Within optB86b-vdW, a WSi₂N₄ homobilayer, layers parallel, sliding from AbBcBbA BcCaCcB into AbBcBbA CaAbAaC stacking (P⊥ = 8 GPa, sites bottom → top, anions uppercase) (remark: not checked against measurements; this method probably binds layers somewhat too strongly) is found to have a sliding energy barrier of 39.08 meV per unit cell and an E_barrier/A for interlayer sliding of 5.334 meV/Å^2.